- alpha-cristobalite beryllium fluoride(0 0 1) surface (P4₁2₁2), film thickness 6.6 Å: HSE12 (remark: doubtful: it includes the strain energy of another functional's geometry) surface formation energy 0.73 J/m²
- monoclinic Mo₂Nb₆Ta(1 0 0) surface (C2/m), film thickness 14.6 Å: hybrid DFT (HSE06) (remark: doubtful: it includes the strain energy of another functional's geometry) surface formation energy 3.01 J/m²
- monoclinic barium orthosilicate(0 1 0) surface (P2₁/m), film thickness 14.2 Å: HSE12s (remark: doubtful: it includes the strain energy of another functional's geometry) surface formation energy 0.58 J/m²
- monoclinic CuAgO₂(0 0 1) surface (P2₁/c), film thickness 4.8 Å: DFT-LDA (remark: doubtful: it includes the strain energy of another functional's geometry) surface formation energy 0.93 J/m²
- monoclinic Mo₂V₇(1 0 0) surface (C2/m), film thickness 9.0 Å: HISS (remark: doubtful: it includes the strain energy of another functional's geometry) surface formation energy 2.98 J/m²
- tetragonal PdTiZr(1 0 0) surface (P4/nmm), film thickness 7.9 Å: PET-OMAD-S (machine-learned potential) surface formation energy 2.07 J/m²
- Tl2GeF6 (Fm-3m), (110) surface, 12.0 Å film: WC (remark: doubtful: it includes the strain energy of another functional's geometry) surface formation energy 0.14 J/m²
- monoclinic Mo₈Ti(1 0 0) surface (C2/m), film thickness 12.0 Å: DFT (PBEsol) surface formation energy 3.37 J/m²
- orthorhombic Hg₂CdSe₂Te(1 1 0) surface (Cmc2₁), film thickness 13.2 Å: MACE-MPA-0 (machine-learned potential) surface formation energy 0.11 J/m²
- rhombohedral ordered Mg₀.₅Hg₀.₅S(112̄0) surface (R3̄m), film thickness 7.9 Å: DFT (PBEsol) surface formation energy 0.33 J/m²
- monoclinic IrSiTe(0 1 0) surface (P2₁/c), film thickness 6.3 Å: HSEsol (remark: doubtful: it includes the strain energy of another functional's geometry) surface formation energy 1.61 J/m²
- tetragonal HfGeSe(1 0 0) surface (P4/nmm), film thickness 7.4 Å: DFT (r2SCAN) surface formation energy 1.24 J/m²
- rhombohedral GaY₂Te(101̄0) surface (R3̄m), film thickness 9.3 Å: DFT (r2SCAN) surface formation energy 1.13 J/m²
- monoclinic Nb₁₀Ti(0 0 1) surface (C2/m), film thickness 18.5 Å: hybrid DFT (HSE06) (remark: doubtful: it includes the strain energy of another functional's geometry) surface formation energy 2.56 J/m²
- tetragonal lanthanum vanadate(0 0 1) surface (I4₁/a), film thickness 8.9 Å: DFT (PBEsol) surface formation energy 0.66 J/m²
- monoclinic MnCoS₃(1 0 0) surface (P2₁/m), film thickness 22.6 Å: DFT (r2SCAN) (remark: doubtful) surface formation energy 0.63 J/m²
- orthorhombic GaInPSb(1 0 0) surface (Pmm2), film thickness 10.5 Å: SOGGA (remark: doubtful: it includes the strain energy of another functional's geometry) surface formation energy 0.45 J/m²
- monoclinic Bi₂Sr₂O₂Te₃(0 1 0) surface (C2/m), film thickness 4.2 Å: r²SCAN+D4 surface formation energy 0.46 J/m²
- orthorhombic Au₂PdTi(1 0 0) surface (Pmmn), film thickness 7.0 Å: WC (remark: doubtful: it includes the strain energy of another functional's geometry) surface formation energy 1.72 J/m²
- BaCaC2O6 (P21/m), (010) surface, 5.2 Å film: HISS (remark: doubtful: it includes the strain energy of another functional's geometry) surface formation energy 0.79 J/m²
- orthorhombic Zn₄CdSe₄Te(0 1 0) surface (Imm2), film thickness 8.2 Å: MACE-MPA-0+D3(BJ) (machine-learned potential) surface formation energy 0.48 J/m²
- Cs2PbCl2Br2 (I4/mmm), (100) surface, 8.4 Å film: r²SCAN+SOC (remark: doubtful: it includes the strain energy of another functional's geometry) surface formation energy 0.14 J/m²
- hexagonal RuBe₂(101̄0) surface (P6₃/mmc), film thickness 3.7 Å: MS-PBEl (remark: doubtful: it includes the strain energy of another functional's geometry) surface formation energy 3.10 J/m²
- orthorhombic AgAu(0 0 1) surface (Pmma), film thickness 15.0 Å: EAM (force field) surface formation energy 1.19 J/m²